Within HSE06 + one-dimensional multiphonon theory, Ca on Ga's site next to a vacancy of Ga in β-Ga2O3 (space group C2/m) (on the Ga site with 4 O neighbours at a mean 1.84 Å and the Ga site with 6 O neighbours at a mean 2.00 Å, net spin 2 μB at charge 0 and 1 μB at charge -1) (remark: the same atoms are lower as another defect; the host also self-traps holes; from an extrapolated curve; near or past the s-wave limit, so it only shows fast capture; depends on where the coupling is taken; such values missed their lab check badly, and real capture can be far faster) is found to have a σ_p (direct multiphonon, 300 K, q = -1) of 2.9e-14 cm², a σ_p (direct multiphonon, 150 K, q = -1) of 3.6e-14 cm², a σ_p (direct multiphonon, 450 K, q = -1) of 3e-14 cm², a hole trapping coefficient at 300 K via direct multiphonon emission, trap charge state -1 prior to capture of 1.7e-07 cm³/s and an E_a(σ_p) near 300 K, q = -1 before capture of 0.00 eV.
Silicon-site aluminum paired with a silicon-on-nitrogen antisite defect (Al_Si–Si_N) in β-Si3N4 (N site with Si coordination number 3 and average bond distance 1.74 Å, supercell moment 1 μB for charge -1, 0 μB for charge -2) was studied in r2SCAN + one-dimensional multiphonon theory with HSE06 coupling (remark: one charge is never the lowest (negative U); the pair isn't bound at some charges; depends on where the coupling is taken; such values missed their lab check badly, and real capture can be far faster), where its direct non-radiative multiphonon capture cross-section for electrons at 300 K, defect initially in charge state -1 equals 1.9e-19 cm².
Carbon-site phosphorus paired with hydrogen at an interstitial site (P_C–H_i) in 4H-SiC (k-type C site, M = 0 μB (q = +2), M = 1 μB (q = +1), metastable structure at q = +1) was studied in r2SCAN + one-dimensional multiphonon theory with HSE06 coupling (remark: one charge is never the lowest (negative U); it has rearranged away from the named sites; the pair isn't bound at some charges; from an extrapolated curve; near or past the s-wave limit, so it only shows fast capture; such values missed their lab check badly, and real capture can be far faster), where its direct non-radiative multiphonon capture cross-section for electrons at 300 K, defect initially in charge state +2 equals 1.4e-12 cm².
Within HSE06 + one-dimensional multiphonon theory, oxygen-site sulfur paired with an oxygen vacancy (S_O–V_O) in monoclinic HfO2 (at O sites with 3 Hf neighbors (average 2.08 Å) and 3 Hf neighbors (average 2.08 Å), spin moment 1 μB in the +1 charge state and 0 μB in the 0 charge state, with the 0 charge state in a metastable structure) (remark: other routes probably dominate; depends on where the coupling is taken; such values missed their lab check badly, and real capture can be far faster) is found to have a direct non-radiative multiphonon capture cross-section for electrons at 300 K, defect initially in charge state +1 of 2.7e-18 cm², a direct non-radiative multiphonon capture cross-section for electrons at 150 K, defect initially in charge state +1 of 3.8e-18 cm², a direct non-radiative multiphonon capture cross-section for electrons at 450 K, defect initially in charge state +1 of 2.3e-18 cm², an electron capture coefficient C_n at 300 K by direct multiphonon capture, initial charge state +1 of 2.5e-11 cm³/s and a thermal activation energy of σ_n near 300 K, electron capture at q = +1 of -0.01 eV.
Within DD-r2SCAN + one-dimensional multiphonon theory with HSE06 coupling, zirconium-site titanium (Ti_Zr) in monoclinic ZrO2 (spin state with total moment 1 μB for defect charge +1 and 0 μB for defect charge 0) (remark: the same atoms are lower as another defect; the host also self-traps holes; from an extrapolated curve; near or past the s-wave limit, so it only shows fast capture; such values missed their lab check badly, and real capture can be far faster) is found to have a σ_p (direct multiphonon, 300 K, q = 0) of 5.8e-14 cm².
Within r2SCAN + one-dimensional multiphonon theory with HSE06 coupling, bismuth on the aluminum site in corundum (Al2O3) (total magnetic moment 1 μB for q = -1 and 0 μB for q = -2) (remark: such values missed their lab check badly, and real capture can be far faster) is found to have a direct non-radiative multiphonon capture cross-section for electrons at 300 K, defect initially in charge state -1 of 1.3e-19 cm².
Oxygen-site nitrogen (N_O) in hexagonal La2O3 (space group P-3m1) (spin state with total moment 1 μB for defect charge +2 and 0 μB for defect charge +1) was studied in HSE06 + one-dimensional multiphonon theory (remark: one charge is never the lowest (negative U); other routes probably dominate; depends on where the coupling is taken; such values missed their lab check badly, and real capture can be far faster), where its direct non-radiative multiphonon capture cross-section for electrons at 300 K, defect initially in charge state +2 equals 3.2e-23 cm², its direct non-radiative multiphonon capture cross-section for electrons at 450 K, defect initially in charge state +2 equals 1.4e-21 cm², its electron capture coefficient C_n at 300 K by direct multiphonon capture, initial charge state +2 equals 3.7e-16 cm³/s and its thermal activation energy of σ_n near 300 K, electron capture at q = +2 equals 0.22 eV.
Within HISS + one-dimensional multiphonon theory with HSE06 coupling, iridium at a substitutional site (Ir_Si) in diamond cubic Si (space group Fd-3m) (spin state with total moment 1 μB for defect charge 0 and 0 μB for defect charge -1) (remark: from an extrapolated curve; such values missed their lab check badly, and real capture can be far faster) is found to have a direct non-radiative multiphonon capture cross-section for electrons at 300 K, defect initially in charge state 0 of 2.6e-15 cm².